First-principles data

formula & symmetry & theory & result \\
\hline
IrK2C2 & P-3m1 & r2SCAN & volume per atom 24.4 Å³ per atom \\
Sc5Y10TlK14S30 & C2 & r²SCAN with the gap of HSE06, with independent particles & film extinction coefficient at 193 nm 1.13; n_film(193 nm) 2.21 \\
CsRb4SnP3 & C2/m & r²SCAN+rVV10 & magnetic moment 0.00 Bohr magnetons per atom \\
schafarzikite-type MgSb2O4 & - & r2SCAN & theoretical E_gap 2.81 eV \\